ωB97M(2) with measured sublimation enthalpies gives the reaction MoH2(EtCp)2(g) + 14 O2(g) → Mo(s) + 14 CO2(g) + 10 H2(g) (remark: the same calculation in ωB97M-V missed its lab check) a reaction enthalpy at 298 K of -57.28 eV.

ωB97M(2) with measured sublimation enthalpies predicts that the reaction Ru(dmbd)(CO)3(g) + 4 chd(g) → Ru(s) + 2/3 dmbd(g) + 14/3 C6H6(g) + 1/3 CH3CCH(g) + 3 H2O(g) (chd: 1,3-cyclohexadiene, dmbd: 2,3-dimethylbutadiene) (remark: the same calculation in ωB97M-V missed its lab check) has a reaction enthalpy at 298 K of -1.70 eV.